Calculated properties

compound	space group	case	method	remark	result
In3AuNi2Y3	P-62m, #189	-	HSE06	-	calculated band gap 0.00 eV
CdHg2SeTe2	I-4m2	neutral Hg-on-Te antisite, 30-atom cell, from the pure elements	WC	doubtful: it includes the strain energy of another functional's geometry	defect formation energy 1.76 eV
La2Fe2GeSi	P4mm	neutral Ge vacancy, 24-atom cell	MS-B86bl	-	density of states within about 0.4 eV of the Fermi level 0.910 states/eV per atom
Hg3S2Se	Cmc2_1, #36	(010) facet, 10.9 Å thick film	HSE06	-	calculated band gap 1.26 eV
NpSb2	Cmce, #64	-	HSE06	-	calculated band gap 0.00 eV
Ga2NiRuLa	P4/nmm, #129	-	HSE06	-	calculated band gap 0.00 eV
LaYSi2	Amm2	-	r²SCAN+D3(BJ)	-	energy of formation -0.84 eV/atom
GaAl3As4	P3m1	neutral Ga-on-As antisite (site 4 of 4), 32-atom cell, from the pure elements	vdW-DF-C09	doubtful: it includes the strain energy of another functional's geometry	defect formation energy 2.73 eV